Computed values

When ScAuSi [P-6m2] is calculated with r2SCAN+rVV10, the density is 8.54 g/cc, the formation energy with respect to competing phases is -59 meV per atom, the cohesive energy is 5.09 eV/atom and the DOS at the Fermi level is 0.12 per eV per atom.
When AgRuPu2 [P4/mmm] is calculated with DFT-PBE, the density is 13.33 g/cc, the formation energy with respect to competing phases is 30 meV per atom, the cohesive energy is 4.08 eV/atom and the DOS at the Fermi level is 2.35 per eV per atom.